DFT results

With r2SCAN molecular dynamics, we obtain for the recoil ejection of OH from the surface of α-quartz SiO2(0001) with 9.7 geminal silanols per nm² (kick along the outward normal to the group OH as a whole, which has 1 O-Si bond to the surface and whose O lies 0.01 Å below the highest atom, 1.44 nm² cell at 0 K, one trajectory after a recoil of 8.136 eV) a force pulling the OH back (at 5.76 fs) of 3.98 eV/Å, a force pulling the OH back (at 12.32 fs) of 4.00 eV/Å, a force pulling the OH back (at 20.32 fs) of 3.19 eV/Å, a force pulling the OH back (at 29.32 fs) of 1.73 eV/Å, a force pulling the OH back (at 42.82 fs) of 0.80 eV/Å and a force pulling the OH back (at 57.82 fs) of 0.41 eV/Å. Calculations on the recoil ejection of OH from the surface of hydroxylated monoclinic HfO2(001), with 7.6 bridging OH per nm² (kick along the outward normal to the group OH as a whole, which has 2 O-Hf bonds to the surface and whose O lies 0.51 Å below the highest atom, 1.06 nm² cell at 0 K, one trajectory after a recoil of 7.952 eV) with r2SCAN molecular dynamics yield a force pulling the OH back (at 56.94 fs) of 0.48 eV/Å.